Simulation summary

crystal & space group & functional & remark & result & experiment \\
\hline
ScZrMnAl3 & P63mc & r2SCAN & - & max. atomic moment 3.43 Bohr magnetons; J$_{s}$ 0.00 T; Fermi-level spin polarization magnitude 0.00 %; energy of the lowest non-ferromagnetic order relative to the ferromagnetic state -38 meV per magnetic atom & - \\
orthorhombic Co$_{4}$FeGe & #67 & r2SCAN & - & max. atomic moment 3.01 Bohr magnetons; J$_{s}$ 1.62 T; Fermi-level spin polarization magnitude 55 %; energy of the lowest non-ferromagnetic order relative to the ferromagnetic state 37 meV per magnetic atom & - \\
trigonal Co$_{2}$Zr$_{16}$As$_{17}$ & #164 & r2SCAN & the magnetic order is undecided & max. atomic moment 0.74 Bohr magnetons; J$_{s}$ 0.03 T; Fermi-level spin polarization magnitude 2 %; energy of the lowest non-ferromagnetic order relative to the ferromagnetic state 0.0 meV per magnetic atom & - \\
monoclinic CoCu$_{11}$Sr$_{3}$RbO$_{16}$ & #8 & HSE06 & - & max. atomic moment 1.72 Bohr magnetons; J$_{s}$ 0.08 T & - \\
rhombohedral Ti$_{3}$NiMgO$_{8}$ & #166 & r²SCAN+U & - & max. atomic moment 1.71 Bohr magnetons; J$_{s}$ 0.00 T; energy of the lowest non-ferromagnetic order relative to the ferromagnetic state -4 meV per magnetic atom & - \\
orthorhombic TaTiFeO$_{6}$ & #43 & r²SCAN+U & - & max. atomic moment 4.00 Bohr magnetons; J$_{s}$ 0.00 T; energy of the lowest non-ferromagnetic order relative to the ferromagnetic state -4 meV per magnetic atom & - \\
triclinic Cr$_{6}$CuGd$_{4}$O$_{24}$ & #1 & r2SCAN & the magnetic order is undecided & max. atomic moment 6.89 Bohr magnetons; J$_{s}$ 0.77 T; energy of the lowest non-ferromagnetic order relative to the ferromagnetic state 0.3 meV per magnetic atom & - \\
hexagonal Ni$_{9}$Fe$_{3}$Mg$_{2}$P$_{7}$ & #174 & r2SCAN & - & max. atomic moment 1.27 Bohr magnetons; energy of the lowest non-ferromagnetic order relative to the ferromagnetic state -20 meV per magnetic atom & - \\
VPo2 & C2/m & r²SCAN+rVV10 & - & max. atomic moment 1.81 Bohr magnetons; J$_{s}$ 0.00 T; Fermi-level spin polarization magnitude 0.00 %; energy of the lowest non-ferromagnetic order relative to the ferromagnetic state -13 meV per magnetic atom & - \\
tetragonal Pt$_{4}$Rh & #87 & r2SCAN & - & max. atomic moment 1.01 Bohr magnetons; J$_{s}$ 0.37 T; Fermi-level spin polarization magnitude 6 %; energy of the lowest non-ferromagnetic order relative to the ferromagnetic state 46 meV per magnetic atom & - \\
hexagonal ReMgN$_{2}$ & #194 & r2SCAN & - & max. atomic moment 0.28 Bohr magnetons; J$_{s}$ 0.00 T; Fermi-level spin polarization magnitude 0.00 %; energy of the lowest non-ferromagnetic order relative to the ferromagnetic state -5 meV per magnetic atom & - \\
monoclinic iron palladium (FePd) & #10 & r2SCAN & - & max. atomic moment 3.28 Bohr magnetons; J$_{s}$ 1.44 T; Fermi-level spin polarization magnitude 60 %; energy of the lowest non-ferromagnetic order relative to the ferromagnetic state 35 meV per magnetic atom & FePd (CuAu (L1_0) type, ordered, P4/mmm): ordered moment = 2.9 μB (for Fe, extrapolated to 0 K, neutron diffraction and magnetization); FePd (L1_0, P4/mmm): saturation magnetisation = 1.382 T (298 K) \\
cubic Sn$_{4}$Co$_{3}$Sc$_{9}$ & #221 & r2SCAN & - & max. atomic moment 1.89 Bohr magnetons; J$_{s}$ 0.04 T; Fermi-level spin polarization magnitude 19 %; energy of the lowest non-ferromagnetic order relative to the ferromagnetic state -76 meV per magnetic atom & - \\
monoclinic Fe$_{9}$Si$_{12}$B$_{3}$O$_{40}$NH$_{8}$ & #8 & r²SCAN+U+rVV10 & the magnetic order is undecided & max. atomic moment 3.46 Bohr magnetons; J$_{s}$ 0.41 T; energy of the lowest non-ferromagnetic order relative to the ferromagnetic state 0.0 meV per magnetic atom & - \\
tetragonal NbBa$_{2}$O$_{4}$ & #139 & r²SCAN+rVV10 & - & max. atomic moment 0.26 Bohr magnetons; J$_{s}$ 0.00 T; Fermi-level spin polarization magnitude 0.00 %; energy of the lowest non-ferromagnetic order relative to the ferromagnetic state -10 meV per magnetic atom & - \\
Gd2Pd2O7 & Fd-3m & r2SCAN & - & max. atomic moment 6.82 Bohr magnetons; J$_{s}$ 0.00 T; energy of the lowest non-ferromagnetic order relative to the ferromagnetic state -3 meV per magnetic atom & - \\
MnScAlO4 & Pnma & r²SCAN+U & - & max. atomic moment 4.24 Bohr magnetons; J$_{s}$ 0.00 T; energy of the lowest non-ferromagnetic order relative to the ferromagnetic state -15 meV per magnetic atom & - \\
monoclinic PtCo$_{3}$ & #10 & r2SCAN & - & max. atomic moment 2.05 Bohr magnetons; J$_{s}$ 1.45 T; Fermi-level spin polarization magnitude 61 % & PtCo3 (hexagonal, P63/mmc): saturation magnetisation = 1.4 T \\
ReI3 & Pmmn & r²SCAN+rVV10 & the magnetic order is undecided & max. atomic moment 0.73 Bohr magnetons; J$_{s}$ 0.09 T; energy of the lowest non-ferromagnetic order relative to the ferromagnetic state 1 meV per magnetic atom & - \\
tetragonal Al$_{4}$Co$_{7}$Te$_{2}$ & #99 & r2SCAN & the magnetic order is undecided & max. atomic moment 2.03 Bohr magnetons; J$_{s}$ 0.28 T; Fermi-level spin polarization magnitude 34 % & - \\
Fe6Ni7Al14 & R-3 & r2SCAN & - & max. atomic moment 1.34 Bohr magnetons; J$_{s}$ 0.00 T; Fermi-level spin polarization magnitude 0.00 %; energy of the lowest non-ferromagnetic order relative to the ferromagnetic state -40 meV per magnetic atom & - \\
monoclinic ZnHg$_{15}$Ag$_{8}$GdB$_{7}$Se$_{32}$ & #3 & r²SCAN+rVV10 & the magnetic order is undecided & max. atomic moment 6.98 Bohr magnetons; J$_{s}$ 0.05 T; energy of the lowest non-ferromagnetic order relative to the ferromagnetic state 0.0 meV per magnetic atom & - \\
triclinic V$_{7}$TiMnAg$_{7}$O$_{8}$F$_{32}$ & #1 & r2SCAN & the magnetic order is undecided & max. atomic moment 4.09 Bohr magnetons; J$_{s}$ 0.08 T; energy of the lowest non-ferromagnetic order relative to the ferromagnetic state 0.0 meV per magnetic atom & - \\
cubic nickel rhodite & - & r²SCAN+U & - & max. atomic moment 1.63 Bohr magnetons; J$_{s}$ 0.00 T; energy of the lowest non-ferromagnetic order relative to the ferromagnetic state -5 meV per magnetic atom & - \\